According to r2SCAN+D4, a freestanding sheet of delta-gallium monoselenide (P63mc, #186) (1 layer) has an electron effective mass of 0.17 m0. According to PBE+D3(BJ), monoclinic ordered Hf0.5Zr0.5S2 (C2/m, #12) (remark: doubtful) has an electron effective mass of 0.58 m0. According to rev-vdW-DF2, a sheet of Cd3Br4Cl2 (P-1) (2 layers) has an electron effective mass of 0.34 m0. At the LDA level, monoclinic ordered Sc0.6Al0.2In0.2N (Cm, #8) shows an electron effective mass of 0.50 m0. According to rev-vdW-DF2, orthorhombic boron nitride (Fmm2, #42) has an electron effective mass of 0.47 m0. According to SCAN, monoclinic ordered Ge0.5Si0.5O2 (P21/c, #14) has an electron effective mass of 0.37 m0. According to PBE+D3(BJ), a sheet of WSSe (R3m) (2 layers) (remark: doubtful) has an electron effective mass of 0.64 m0. At the TASK level, trigonal antimony(III) iodide (remark: doubtful) shows an electron effective mass of 0.95 m0.